Computed values

Formula; Space group; Theory; Result
Pd4 Sb3 Sr2 Y1; No. 115; r2SCAN; "CIE L* 71; CIELAB a* (+ red, − green) 2; CIELAB yellow-blue coordinate b* 6; chroma (C*_ab) 7"
Rb3 Se6 U2 Zr1; No. 12; r2SCAN+rVV10; formation energy -1.58 eV atom⁻¹
CsCdCrCl6; P312; r2SCAN+U+rVV10; "EFG V_zz (Cs) -7.85 ×10²¹ V/m²; EFG asymmetry (Cs) 0.00; Cs quadrupolar coupling constant C_Q (absolute value) 0.651 MHz; highest Cs NQR frequency 0.140 MHz; EFG V_zz (Cd) 2.46 ×10²¹ V/m²; EFG asymmetry (Cd) 0.00"
B4 Mg2 Ru5; No. 55; r2SCAN; compression modulus 247 GPa
Ba2Pt4CuIn3; P-4m2; r2SCAN; "volume-normalized absorption cross section of a small nanosphere in water (400–700 nm) 25 μm²/μm³; volume-normalized absorption cross section of a small nanosphere in water (700–1350 nm) 6.1 μm²/μm³"
Na2PbF6; P42/mnm; r2SCAN; "d_NN(Pb–F) 2.08 Å; d_NN(Na–F) 2.25 Å"
Ca3 Mo2 O14 Si4; No. 15; r2SCAN+U shifted to the HSE06 gap; "n_∞ 1.84; high-frequency relative permittivity 3.39; refractive index at 589 nm 1.88; long-wavelength Δn 0.068; birefringence at 589 nm 0.082; V_d 33"
Cu1 Nb2 Sb3; No. 115; r2SCAN; computed band gap 0.00 eV